[r²SCAN+rVV10] Sn2O3 (R-3), +2.4% biaxial strain in the (0001) plane, other dimensions held: calculated band gap = 2.69 eV
[DFT (r2SCAN)] Li3CdRh2 (Cmmm): atomic volume = 14.5 Å3/atom
[LMBJ] ordered Cs0.5K0.5H (R3m): direction-averaged hole mass m_h (harmonic mean) = 1.570 m_e
[DFT (r2SCAN)] zinc-blende GaAs (F-43m), +3.6% uniaxial strain along [111]: strain energy = 12.39 meV/atom, stress along the uniaxial loading direction (positive for tension) = 4.833 GPa